{"compound": "MgPt₂Si₂", "space_group": "C2/m", "system": "(010)-oriented surface, 13.7 Å thick", "method": "r²SCAN+SOC", "work function [eV]": 4.4}
{"compound": "HfZrPd4In2", "space_group": "P-6m2", "system": "(11-20) surface, 8.9 Å film", "method": "DFT (PBEsol)", "work function [eV]": 4.4}